DFT results

| Crystal | Case | Method | Remark | Result |
|---|---|---|---|---|
| 0.25 ML O(hcp)/Ru(0001)-(2×2) | Br atom (bonded to 3 Ru of the surface; one of 2 alike) of reacted Br2 (split into 2 × Br (on Ru)), adsorbate coverage of 0.99 per nm² | r²SCAN ΔSCF on r²SCAN+rVV10 geometries | other products may be lower | BE(Br 3d5/2) relative to the Fermi edge with single-line experimental calibration 68.89 eV |
| bare Ir(111) | Br atom (bonded to H, and to Ir of the surface) of intact adsorbed HBr, coverage 0.98 per nm² | PBEsol ΔSCF on r²SCAN+rVV10 geometries | at best metastable, as a reacted form is lower | BE(Br 3d5/2) relative to the Fermi edge with single-line experimental calibration 70.38 eV |
| clean (111) surface of copper | Br atom (bonded to 3 Cu of the surface; one of 2 alike) of reacted Br2 (split into 2 × Br (on Cu)), adsorbate coverage of 1.14 per nm² | RPBE ΔSCF on r²SCAN+rVV10 geometries | other products may be lower | BE(Br 3d5/2) relative to the Fermi edge with single-line experimental calibration 68.82 eV |
| clean (100) surface of MgO | Br atom (bonded to Mg of the surface; accepting an H bond from O) of reacted HBr (split into Br (on Mg) and H (on O)), adsorbate coverage of 0.71 per nm² | r²SCAN ΔSCF on r²SCAN+rVV10 geometries | its lab check passed, but had no case like this; other products may be lower | Br 3d5/2 core-electron binding energy (CEBE) from the adsorbate-free substrate's vacuum level on a scale anchored to one measured line 72.40 eV |
| Si(100)-(2×1), with one H on each dimer atom | Br atom (bonded to Si of the surface; one of 2 alike) of reacted Br2 (split into 2 × Br (on Si)), coverage 0.85 per nm² | HSE06 ΔSCF on r²SCAN+rVV10 geometries | its lab check passed, but had no case like this; other products may be lower | Br 3d5/2 core-electron binding energy (CEBE) from the adsorbate-free substrate's vacuum level on a scale anchored to one measured line 74.03 eV |
| α-cristobalite SiO2(101) with 4.9 single silanols per nm² | Br atom (bonded to B; accepting an H bond from O; one of 3 alike) of intact adsorbed BBr3, coverage 0.61 per nm² | HSE06 ΔSCF on r²SCAN+rVV10 geometries | its lab check passed, but had no case like this | Br 3d5/2 core-electron binding energy (CEBE) from the adsorbate-free substrate's vacuum level on a scale anchored to one measured line 75.04 eV |
| clean (110) surface of NiAl | Br atom (bonded to Al and 2 Ni of the surface) of reacted HBr (split into Br (on Al and Ni) and H (on Ni)), adsorbate coverage of 1.08 per nm² | PBEsol ΔSCF on r²SCAN+rVV10 geometries | its lab check passed, but had no case like this; other products may be lower | BE(Br 3d5/2) relative to the Fermi edge with single-line experimental calibration 69.30 eV |
| hydroxyl-covered monoclinic HfO2(-111) with OH densities of 2.3 nm⁻² (terminal) and 2.3 nm⁻² (bridging) | Br atom (in Br2Hf; bonded to Hf) of the adsorbed product of the step O-H* + O-HfBr3* → (O)2HfBr2* + HBr (earlier: HfBr4 binds at O-H and loses Br as HBr), adsorbate coverage of 0.76 per nm² | r²SCAN ΔSCF on r²SCAN+rVV10 geometries | its lab check passed, but had no case like this; the product may have lower forms | Br 3d5/2 core-electron binding energy (CEBE) from the adsorbate-free substrate's vacuum level on a scale anchored to one measured line 73.88 eV |
| bare anatase TiO2(101) | Br atom (bonded to Ti of the surface; accepting an H bond from O) of reacted HBr (split into Br (on Ti) and H (on O)), coverage 0.86 per nm² | r²SCAN ΔSCF on r²SCAN+rVV10 geometries | its lab check passed, but had no case like this; other products may be lower | Br 3d5/2 core-electron binding energy (CEBE) from the adsorbate-free substrate's vacuum level on a scale anchored to one measured line 73.58 eV |
| amorphous InGaZnO4 with 6.9 OH groups/nm² | Br atom (bonded to Ga of the surface; accepting an H bond from O) of reacted HBr (split into Br (on Ga) and H (on O)), adsorbate coverage of 0.86 per nm² | PBEsol ΔSCF on r²SCAN+rVV10 geometries | its lab check passed, but had no case like this; one small patch, and a learned potential made the glass; the surface is metastable, as it has a lower form; other products may be lower | Br 3d5/2 core-electron binding energy (CEBE) from the adsorbate-free substrate's vacuum level on a scale anchored to one measured line 74.07 eV |
| clean (001)-oriented C54 TiSi2 surface | Br atom (bonded to H, and to Ti of the surface) of intact adsorbed HBr, adsorbate coverage of 0.64 per nm² | PBEsol ΔSCF on r²SCAN+rVV10 geometries | its lab check passed, but had no case like this; the thin slab distorts; the surface is metastable, as it has a lower form; at best metastable, as a reacted form is lower | BE(Br 3d5/2) relative to the Fermi edge with single-line experimental calibration 71.05 eV |
| clean (110) surface of RuAl | Br atom (bonded to Si; one of 2 alike) of intact adsorbed SiBr4, adsorbate coverage of 1.00 per nm² | r²SCAN ΔSCF on r²SCAN+rVV10 geometries | its lab check passed, but had no case like this; at best metastable, as a reacted form is lower; a charge-transfer final state, so the main line may lie higher | BE(Br 3d5/2) relative to the Fermi edge with single-line experimental calibration 70.41 eV |